Computed values

Q: What does r²SCAN give for trigonal RhBa$_{2}$ (P$\bar{3}$m1, No. 164)?
A: The resistivity times mean free path, ρλ (in the basal plane) is 27.90 10⁻¹⁶ Ω m² and the resistivity times mean free path, ρλ (along c) is 23.70 10⁻¹⁶ Ω m².

Task: estimate the r²SCAN result for rhombohedral ordered Zr$_{0.5}$Ti$_{0.5}$N (R$\bar{3}$m, No. 166).
Answer: resistivity times mean free path, ρλ (in the basal plane) 7.180 10⁻¹⁶ Ω m² and resistivity times mean free path, ρλ (along c) 6.739 10⁻¹⁶ Ω m²

Task: estimate the PBEsol result for trigonal Al$_{2}$ZrSi$_{2}$ (P$\bar{3}$m1, No. 164).
Answer: resistivity times mean free path, ρλ (in the basal plane) 24.25 10⁻¹⁶ Ω m², resistivity times mean free path, ρλ (along c) 99.91 10⁻¹⁶ Ω m², Poisson's ratio (Hill average) 0.297, longitudinal speed of sound in a polycrystal 6.696 km/s, transverse speed of sound in a polycrystal 3.597 km/s and elastic Debye temperature 457.5 K

Task: estimate the PBEsol result for tetragonal GaZnPdRh (P4mm, No. 99).
Answer: resistivity times mean free path, ρλ (in the basal plane) 11.36 10⁻¹⁶ Ω m², resistivity times mean free path, ρλ (along c) 20.14 10⁻¹⁶ Ω m² and Poisson's ratio (Hill average) 0.370

Q: What does r²SCAN give for hexagonal ScTe (P$\bar{6}$m2, No. 187)?
A: The resistivity times mean free path, ρλ (in the basal plane) is 11.79 10⁻¹⁶ Ω m² and the resistivity times mean free path, ρλ (along c) is 13.76 10⁻¹⁶ Ω m².

Q: What does PBEsol give for hexagonal PdZrGe (P6$_{3}$mc, No. 186)?
A: The resistivity times mean free path, ρλ (in the basal plane) is 36.77 10⁻¹⁶ Ω m², the resistivity times mean free path, ρλ (along c) is 35.57 10⁻¹⁶ Ω m², the Poisson's ratio (Hill average) is 0.305, the longitudinal speed of sound in a polycrystal is 5.256 km/s, the transverse speed of sound in a polycrystal is 2.784 km/s and the elastic Debye temperature is 358.3 K.

Q: What does PBEsol give for tetragonal ordered Ba$_{2}$Sb$_{0.5}$P$_{0.5}$ (P4/mmm, No. 123)?
A: The resistivity times mean free path, ρλ (in the basal plane) is 33.33 10⁻¹⁶ Ω m², the resistivity times mean free path, ρλ (along c) is 35.96 10⁻¹⁶ Ω m², the Poisson's ratio (Hill average) is 0.331, the longitudinal speed of sound in a polycrystal is 2.981 km/s, the transverse speed of sound in a polycrystal is 1.497 km/s and the elastic Debye temperature is 146.5 K.

Q: What does r²SCAN give for tetragonal PtMo (P4/mmm, No. 123)?
A: The resistivity times mean free path, ρλ (in the basal plane) is 6.235 10⁻¹⁶ Ω m² and the resistivity times mean free path, ρλ (along c) is 9.171 10⁻¹⁶ Ω m².

Q: What does PBEsol give for rhombohedral Au$_{2}$SiSb (R$\bar{3}$m, No. 166)?
A: The resistivity times mean free path, ρλ (in the basal plane) is 7.940 10⁻¹⁶ Ω m² and the resistivity times mean free path, ρλ (along c) is 9.434 10⁻¹⁶ Ω m².

Task: estimate the PBEsol result for IrRu2 (I4/mmm).
Answer: resistivity times mean free path, ρλ (in the basal plane) 4.056 10⁻¹⁶ Ω m² and resistivity times mean free path, ρλ (along c) 5.351 10⁻¹⁶ Ω m²

Q: What does r²SCAN give for ScZrRu2 (P4/mmm)?
A: The resistivity times mean free path, ρλ (in the basal plane) is 11.14 10⁻¹⁶ Ω m² and the resistivity times mean free path, ρλ (along c) is 13.68 10⁻¹⁶ Ω m².

Task: estimate the r²SCAN result for rhombohedral PdRh (R$\bar{3}$m, No. 166).
Answer: resistivity times mean free path, ρλ (in the basal plane) 4.232 10⁻¹⁶ Ω m² and resistivity times mean free path, ρλ (along c) 4.244 10⁻¹⁶ Ω m²

Task: estimate the PBEsol result for tetragonal InPdBaSi$_{2}$ (I4mm, No. 107).
Answer: resistivity times mean free path, ρλ (in the basal plane) 21.07 10⁻¹⁶ Ω m², resistivity times mean free path, ρλ (along c) 19.04 10⁻¹⁶ Ω m², Poisson's ratio (Hill average) 0.296, longitudinal speed of sound in a polycrystal 4.450 km/s, transverse speed of sound in a polycrystal 2.395 km/s and elastic Debye temperature 285.1 K

Task: estimate the vdW-DF2 result for rhombohedral TiTaCN (R3m, No. 160).
Answer: resistivity times mean free path, ρλ (in the basal plane) 7.056 10⁻¹⁶ Ω m² and resistivity times mean free path, ρλ (along c) 13.46 10⁻¹⁶ Ω m²

Task: estimate the PBEsol result for hexagonal InCu$_{3}$Ag$_{2}$ (P$\bar{6}$2m, No. 189).
Answer: resistivity times mean free path, ρλ (in the basal plane) 10.79 10⁻¹⁶ Ω m², resistivity times mean free path, ρλ (along c) 7.423 10⁻¹⁶ Ω m², Poisson's ratio (Hill average) 0.371, longitudinal speed of sound in a polycrystal 4.227 km/s, transverse speed of sound in a polycrystal 1.912 km/s and elastic Debye temperature 261.4 K

Q: What does optB88-vdW give for trigonal Cu$_{2}$Ni (P$\bar{3}$m1, No. 164)?
A: The resistivity times mean free path, ρλ (in the basal plane) is 6.583 10⁻¹⁶ Ω m² and the resistivity times mean free path, ρλ (along c) is 10.12 10⁻¹⁶ Ω m².

Task: estimate the PBEsol result for hexagonal GaPdNb (P6$_{3}$/mmc, No. 194).
Answer: resistivity times mean free path, ρλ (in the basal plane) 17.50 10⁻¹⁶ Ω m², resistivity times mean free path, ρλ (along c) 5.246 10⁻¹⁶ Ω m², Poisson's ratio (Hill average) 0.334, longitudinal speed of sound in a polycrystal 5.349 km/s, transverse speed of sound in a polycrystal 2.672 km/s and elastic Debye temperature 359.0 K

Task: estimate the r²SCAN result for tetragonal Cu$_{2}$IrTi (P4/mmm, No. 123).
Answer: resistivity times mean free path, ρλ (in the basal plane) 8.139 10⁻¹⁶ Ω m² and resistivity times mean free path, ρλ (along c) 23.30 10⁻¹⁶ Ω m²

Q: What does PBEsol give for tetragonal Pd$_{2}$Mo (I4/mmm, No. 139) (on the lattice of TaPd2)?
A: The resistivity times mean free path, ρλ (in the basal plane) is 23.83 10⁻¹⁶ Ω m² and the resistivity times mean free path, ρλ (along c) is 15.40 10⁻¹⁶ Ω m².

Q: What does PBEsol give for tetragonal Zn$_{2}$CuZr$_{3}$ (P4/mmm, No. 123)?
A: The resistivity times mean free path, ρλ (in the basal plane) is 13.53 10⁻¹⁶ Ω m², the resistivity times mean free path, ρλ (along c) is 17.59 10⁻¹⁶ Ω m², the Poisson's ratio (Hill average) is 0.382, the longitudinal speed of sound in a polycrystal is 4.676 km/s, the transverse speed of sound in a polycrystal is 2.043 km/s and the elastic Debye temperature is 264.7 K.

Q: What does r²SCAN give for tetragonal NbV (P4/nmm, No. 129)?
A: The resistivity times mean free path, ρλ (in the basal plane) is 4.410 10⁻¹⁶ Ω m² and the resistivity times mean free path, ρλ (along c) is 4.894 10⁻¹⁶ Ω m².

Task: estimate the PBEsol result for tetragonal PtCoY$_{2}$C (P4/mmm, No. 123).
Answer: resistivity times mean free path, ρλ (in the basal plane) 18.07 10⁻¹⁶ Ω m², resistivity times mean free path, ρλ (along c) 7.004 10⁻¹⁶ Ω m², Poisson's ratio (Hill average) 0.301, longitudinal speed of sound in a polycrystal 5.051 km/s, transverse speed of sound in a polycrystal 2.697 km/s and elastic Debye temperature 348.3 K

Q: What does r²SCAN give for tetragonal AuNi$_{2}$Si (P4/mmm, No. 123)?
A: The resistivity times mean free path, ρλ (in the basal plane) is 8.284 10⁻¹⁶ Ω m² and the resistivity times mean free path, ρλ (along c) is 12.75 10⁻¹⁶ Ω m².

Q: What does r²SCAN give for tetragonal Zn$_{2}$RhSc (I4/mmm, No. 139)?
A: The resistivity times mean free path, ρλ (in the basal plane) is 11.39 10⁻¹⁶ Ω m² and the resistivity times mean free path, ρλ (along c) is 18.62 10⁻¹⁶ Ω m².